{"compound": "(001)-oriented polar orthorhombic Hf0.5Zr0.5O2 (space group Pca2_1) between short-circuited (110)-oriented tungsten electrodes", "system": "8 cation planes thick, ordered alloy, bcc W strained to fit the film, abrupt single-domain model, polarization counted from cubic fluorite, with Nb in place of all the outermost cations and 1/2 O added for each outermost cation at its top interface, polarized toward the top interface", "method": "RPBE on r2SCAN+rVV10 geometries", "remark": "not checked against measurements", "out-of-plane electric field in the film (negative if it opposes the polarization) [MV/cm]": -0.1}
{"compound": "(111)-oriented polar orthorhombic Hf0.5Zr0.5O2 (space group Pca2_1) between short-circuited (0001)-oriented ruthenium electrodes", "system": "6 cation planes thick, ordered alloy, hcp Ru strained to fit the film, abrupt single-domain model, polarization counted from cubic fluorite, with 1/2 O removed and 1/2 N added for each outermost cation at its top interface, polarized away from the top interface", "method": "TASK on r2SCAN+rVV10 geometries", "remark": "not checked against measurements", "out-of-plane electric field in the film (negative if it opposes the polarization) [MV/cm]": 2.8}
{"compound": "short-circuited TiN(111)/Al0.67Sc0.33N(0001)/TiN(111) capacitor with a wurtzite film and Ti-terminated electrodes", "system": "8 cation planes thick, ordered alloy with zigzag chains of the rarer cation, rock-salt TiN strained to fit the film, abrupt single-domain model, with 1 N added for each outermost cation at its top interface, polarized away from the top interface", "method": "TASK on r2SCAN+rVV10 geometries", "remark": "not checked against measurements; the electrode is strained by up to 5.6%; an electrode reconstructed", "out-of-plane electric field in the film (negative if it opposes the polarization) [MV/cm]": -2.9}
{"compound": "short-circuited capacitor of tetragonal P4mm KNbO3(001) with TiN(001) electrodes", "system": "17 cation planes thick, ending in KO, rock-salt TiN strained to fit the film, abrupt single-domain model, polarity named as it started", "method": "PBEsol on r2SCAN+rVV10 geometries", "remark": "not checked against measurements; the electrode is strained by up to 6.0%; the film lost most of its polarization as it relaxed; carriers spilled into the film in r2SCAN+rVV10, so barriers and fields reflect a pinned band edge, not the interface; rough, as the potential in the film isn't linear", "out-of-plane electric field in the film (negative if it opposes the polarization) [MV/cm]": 0.0}
{"compound": "a shorted capacitor of tetragonal (P4mm) PbTiO3 (001) between SrO-ended SrRuO3(001) electrodes", "system": "17 cation planes thick, ending in TiO2, cubic perovskite SrRuO3 strained to fit the film, abrupt single-domain model, with Sn in place of all the outermost cations at its top interface, polarized away from the top interface", "method": "PBEsol on r2SCAN+rVV10 geometries", "remark": "not checked against measurements; sensitive to spin; carriers spilled into the film in r2SCAN+rVV10, so barriers and fields reflect a pinned band edge, not the interface", "out-of-plane electric field in the film (negative if it opposes the polarization) [MV/cm]": -3.8}
{"compound": "wurtzite Al0.67Sc0.33N(0001) thin-film capacitor with its top and bottom Pt(111) electrodes shorted together", "system": "8 cation planes thick, ordered alloy with zigzag chains of the rarer cation, fcc Pt strained to fit the film, abrupt single-domain model, with 2/3 N added for each outermost cation at its top interface, polarized toward the top interface", "method": "PBEsol on r2SCAN+rVV10 geometries", "remark": "not checked against measurements", "out-of-plane electric field in the film (negative if it opposes the polarization) [MV/cm]": 2.2}
{"compound": "(001)-oriented polar orthorhombic ZrO2 (space group Pca2_1) between short-circuited (0001)-oriented zirconium electrodes", "system": "8 cation layers thick, hcp Zr strained to match the film, abrupt interfaces, single domain, polarization relative to cubic fluorite", "method": "RPBE on r2SCAN+rVV10 geometries", "remark": "not checked against measurements; the electrode is strained by up to 6.2%; an electrode reconstructed", "out-of-plane electric field in the film (negative if it opposes the polarization) [MV/cm]": 1.1}
{"compound": "short-circuited IrAl(001)/Al0.67Sc0.33N(0001)/IrAl(001) capacitor with a wurtzite film and Ir-terminated electrodes", "system": "film thickness: 8 cation planes, alloy order: zigzag minority-cation chains, electrodes: CsCl-type IrAl strained to the film, interfaces: abrupt, single domain", "method": "PBEsol on r2SCAN+rVV10 geometries", "remark": "not checked against measurements; the electrode is strained by up to 5.7%", "out-of-plane electric field in the film (negative if it opposes the polarization) [MV/cm]": -2.3}
{"compound": "polar o-phase (Pca21) Hf0.5Zr0.5O2 (111) layer between two grounded Rh (111) contacts", "system": "single-domain ordered-alloy film of 6 cation layers, abrupt interfaces, fcc-Rh coherently strained to the film, cubic fluorite as the polarization reference", "method": "LDA on r2SCAN+rVV10 geometries", "remark": "not checked against measurements", "out-of-plane electric field in the film (negative if it opposes the polarization) [MV/cm]": 0.6}
{"compound": "a shorted capacitor of wurtzite GaN (0001) between Hf(0001) electrodes", "system": "8 cation planes thick, hcp Hf strained to fit the film, single domain", "method": "LDA on r2SCAN+rVV10 geometries", "remark": "not checked against measurements; an interface reacted", "out-of-plane electric field in the film (negative if it opposes the polarization) [MV/cm]": 6.3}
{"compound": "short-circuited NiSi2(111)/Al0.75Y0.25N(0001)/NiSi2(111) capacitor with a wurtzite film and Si-terminated electrodes", "system": "8 cation planes thick, ordered alloy with zigzag chains of the rarer cation, fluorite-type NiSi2 strained to fit the film, abrupt single-domain model", "method": "PBEsol on r2SCAN+rVV10 geometries", "remark": "not checked against measurements", "out-of-plane electric field in the film (negative if it opposes the polarization) [MV/cm]": -1.8}
{"compound": "short-circuited ZrN(111)/Al0.75Sc0.25N(0001)/ZrN(111) capacitor with a wurtzite film and N-terminated electrodes", "system": "8 cation layers thick, ordered alloy with zigzag minority-cation chains, rock-salt ZrN strained to match the film, single domain", "method": "TASK on r2SCAN+rVV10 geometries", "remark": "not checked against measurements; an electrode reconstructed; an interface reacted", "out-of-plane electric field in the film (negative if it opposes the polarization) [MV/cm]": -3.4}
{"compound": "slab of hexagonal wurtzite AlN(0001) in contact on both sides with the W-terminated surface of short-circuited WN(0001) electrodes", "system": "thickness = 8 cation planes, misfit strain applied to the NiAs-type WN electrodes, abrupt interfaces and a single domain assumed", "method": "LDA on r2SCAN+rVV10 geometries", "remark": "not checked against measurements", "out-of-plane electric field in the film (negative if it opposes the polarization) [MV/cm]": 4.1}
{"compound": "short-circuited SrRuO3/BaTiO3/SrRuO3 (001) capacitor with a tetragonal P4mm film and SrO-terminated electrodes", "system": "17 cation planes thick, ending in TiO2, cubic perovskite SrRuO3 strained to fit the film, abrupt single-domain model, with Hf in place of all the outermost cations at its top interface, polarized toward the top interface", "method": "r2SCAN+rVV10", "remark": "not checked against measurements", "out-of-plane electric field in the film (negative if it opposes the polarization) [MV/cm]": -2.2}
{"compound": "wurtzite AlN(0001) thin film sandwiched between TiN(110) electrodes under short-circuit conditions", "system": "thickness 8 cation planes, B1-TiN strained in plane to the ferroelectric, atomically sharp interfaces, monodomain", "method": "RPBE on r2SCAN+rVV10 geometries", "remark": "not checked against measurements; the electrode is strained by up to 6.0%", "out-of-plane electric field in the film (negative if it opposes the polarization) [MV/cm]": -7.9}
{"compound": "a shorted capacitor of polar (Pca21) Hf0.5Zr0.5O2 (001) between Mo(110) electrodes", "system": "8 cation planes thick, ordered alloy, bcc Mo strained to fit the film, abrupt single-domain model, polarization counted from cubic fluorite, with 1/2 O added and 1/2 H added for each outermost cation at its top interface, polarized toward the top interface", "method": "PBEsol on r2SCAN+rVV10 geometries", "remark": "not checked against measurements", "out-of-plane electric field in the film (negative if it opposes the polarization) [MV/cm]": -0.6}
{"compound": "shorted MIM capacitor with a monoclinic (P21/c) ZrO2(001) dielectric and Ru(0001) electrodes", "system": "8 cation planes thick, clamped to the polar phase's lattice, twofold axis a along the polar phase's long axis, hcp Ru strained to fit the film, abrupt single-domain model", "method": "LDA on r2SCAN+rVV10 geometries", "remark": "not checked against measurements; the electrode is strained by up to 5.5%", "out-of-plane electric field in the film (magnitude) [MV/cm]": 0.0}
{"compound": "short-circuited WN(0001)/ZrO2(001)/WN(0001) capacitor with a polar Pca2_1 film and N-terminated electrodes", "system": "8 cation layers, mismatch taken up by straining the NiAs-type WN, abrupt interfaces, no domain walls, P = 0 taken at cubic fluorite", "method": "self-consistent HSE06 on r2SCAN+rVV10 geometries", "remark": "not checked against measurements; the electrode is strained by up to 6.8%; an electrode reconstructed; a hybrid is unreliable in the metal", "out-of-plane electric field in the film (negative if it opposes the polarization) [MV/cm]": 10.0}
{"compound": "short-circuited SrRuO3/KNbO3/SrRuO3 (001) capacitor with a tetragonal P4mm film and RuO2-terminated electrodes", "system": "thickness 17 cation planes, terminated by KO, SrRuO3 in the cubic perovskite structure strained to match the ferroelectric, abrupt junctions, single-domain state", "method": "LDA on r2SCAN+rVV10 geometries", "remark": "not checked against measurements; sensitive to spin; a band edge may be pinned at the Fermi level", "out-of-plane electric field in the film (negative if it opposes the polarization) [MV/cm]": -2.5}
{"compound": "a shorted capacitor of polar (Pca21) ZrO2 (001) between Rh(111) electrodes", "system": "8 cation planes thick, fcc Rh strained to fit the film, abrupt single-domain model, polarization counted from cubic fluorite", "method": "PBEsol on r2SCAN+rVV10 geometries", "remark": "not checked against measurements", "out-of-plane electric field in the film (negative if it opposes the polarization) [MV/cm]": 2.0}
{"compound": "a shorted capacitor of polar (Pca21) HfO2 (111) between Al(111) electrodes", "system": "6 cation planes thick, fcc Al strained to fit the film, abrupt single-domain model, polarization counted from cubic fluorite", "method": "RPBE on r2SCAN+rVV10 geometries", "remark": "not checked against measurements", "out-of-plane electric field in the film (negative if it opposes the polarization) [MV/cm]": 1.0}
{"compound": "slab of hexagonal wurtzite AlN(0001) in contact on both sides with the Ti-terminated surface of short-circuited TiB2(0001) electrodes", "system": "thickness = 8 cation planes, misfit strain applied to the AlB2-type TiB2 electrodes, abrupt interfaces and a single domain assumed", "method": "RPBE on r2SCAN+rVV10 geometries", "remark": "not checked against measurements", "out-of-plane electric field in the film (negative if it opposes the polarization) [MV/cm]": 10.7}
{"compound": "MFM capacitor at 0 V (ferroelectric: tetragonal P4mm PbTiO3 (001), both electrodes: Rh (001))", "system": "17 cation planes thick, ending in TiO2, fcc Rh strained to fit the film, abrupt single-domain model", "method": "RPBE on r2SCAN+rVV10 geometries", "remark": "not checked against measurements; carriers spilled into the film in r2SCAN+rVV10, so barriers and fields reflect a pinned band edge, not the interface", "out-of-plane electric field in the film (negative if it opposes the polarization) [MV/cm]": -2.7}
{"compound": "a shorted capacitor of wurtzite GaN (0001) between Ag(111) electrodes", "system": "8 cation planes thick, fcc Ag strained to fit the film, abrupt single-domain model", "method": "RPBE on r2SCAN+rVV10 geometries", "remark": "not checked against measurements", "out-of-plane electric field in the film (negative if it opposes the polarization) [MV/cm]": -4.5}